DFT results

vacant Al site near the interface of SiO₂ on both polar faces of Al₀.₂₅Ga₀.₇₅N, 1.4 Å into the Al0.25Ga0.75N from interface 2, the N face, (000-1), of Al0.25Ga0.75N against SiO2, at a site bonded to 4 N, Fermi level at the VBM of Al0.25Ga0.75N, against fcc Al by HISS (remark: one site in one model; a hybrid's energy for a metal is a doubtful reference; not checked against measurements) -> E_form(q = -1) 11.42 eV, E_form(q = -2) 13.91 eV, E_form(q = -3) 17.38 eV
AlH on the Al/Ru-terminated (110) surface of RuAl by r²SCAN+rVV10//rev-vdW-DF2 (remark: the same calculation in rev-vdW-DF2 missed its lab check; the slab's lower magnetic state isn't used) -> formation energy referenced to solid aluminum and H₂ gas -1.39 eV
CH₃N(CH₃)NH adsorbate on Pt(111) by rev-vdW-DF2 (remark: this method missed its lab check) -> E_form (ref. CH₄(g), NH₃(g), H₂(g)) 2.10 eV
carbon at an interstitial site near the interface of nitrided SiO₂ with the polar basal faces of 4H-SiC, 0.6 Å into the amorphous SiO2 from interface 2, the C face, (000-1), of 4H-SiC against nitrided SiO2, bonded to 2 C at charge +2, bonded to 1 C + 3 Si at charge -2, Fermi level at the VBM of 4H-SiC, against graphite by HISS (remark: one site in one model; includes a wider rearrangement of the stack; its rebonding leaves an atom further out short of a bond; the defect moves or rebonds away from this site; not converged with the cell's size; not checked against measurements) -> E_form(q = 0) 0.93 eV
CH₂CHCH₂ adsorbed at 13.4 Si nm⁻² precoverage on the Ni-terminated δ-Ni₂Si(100) surface (axes b<a<c), 1.05 nm² cell by r²SCAN+rVV10//rev-vdW-DF2 (remark: the same calculation in rev-vdW-DF2 missed its lab check on clean surfaces) -> formation energy with CH₄(g) and H₂(g) as reference states 1.69 eV, ΔΔE_ads vs. clean surface (positive = weaker binding) -0.48 eV
H_i in the interfacial region of GeO₂ on Ge(001), 1.9 Å into the amorphous GeO2 from interface 2, bonded to 1 O at charge +1, bonded to 1 Ge at charge -1, Fermi level at the VBM of Ge, against H2 molecules by DFT-HSE06 (remark: one site in one model; its rebonding leaves an atom further out short of a bond; not checked against measurements) -> E_form(q = -1) 1.26 eV
Ga-vacancy defect near the interface of a pseudomorphically strained Al₀.₂₅Ga₀.₇₅N epilayer on GaN(0001), 1.0 Å into the GaN from interface 1, the Ga face, (0001), of GaN against Al0.25Ga0.75N, at a site bonded to 4 N, Fermi level at the VBM of GaN, against α-Ga by DFT-HSE06 (remark: one site in one model; the defect moves or rebonds away from this site; a hybrid's energy for a metal is a doubtful reference; not checked against measurements) -> E_form(q = +3) 5.34 eV, E_form(q = +2) 6.27 eV
interface-adjacent O vacancy for o-HfO₂(100) on a-SiO₂, 5.7 Å into the orthorhombic HfO2 from interface 2, at a site bonded to 3 Hf, Fermi level at the VBM of orthorhombic HfO2, against O2 molecules by DFT-r2SCAN (remark: one site in one model; not checked against measurements) -> E_form(q = +1) 3.60 eV, E_form(q = 0) 6.94 eV, E_form(q = -1) 11.41 eV, E_form(q = -2) 15.88 eV